Task: estimate the HSE12 result for full-Heusler SnNi2Hf (Fm-3m).
Answer: density of states within about 0.4 eV of the Fermi level 0.271 states/eV per atom